{"formula": "Si(100)-(2×1), with one OH and one H on each dimer, and every OH on the same side of the row", "case": "band of the bend of SiH bonded to three Si (4 modes per cell) at the reacting site before the step O-H* + O-MoO2Cl* → (O)2MoO2* + HCl (earlier: MoO2Cl2 binds at O-H and loses Cl as HCl), 1.2 nm² cell", "xc": "r2SCAN+rVV10", "harmonic wavenumber of the band's lowest mode [cm-1]": 598, "harmonic wavenumber of the band's highest mode [cm-1]": 629}
{"formula": "hexagonal La2O3(0001) hydroxylated to 10.0 OH groups per nm²", "case": "band of the O-H stretch of OH bonded to three La (3 modes per cell) at the reacting site before the step O-H* + HfCl4 → O-HfCl3* + HCl, computational cell 1.2 nm² in area", "xc": "r2SCAN+rVV10", "remark": "such values missed their lab check in r2SCAN+rVV10; one of several forms of this termination", "harmonic wavenumber of the band's lowest mode [cm-1]": 3804, "harmonic wavenumber of the band's highest mode [cm-1]": 3816}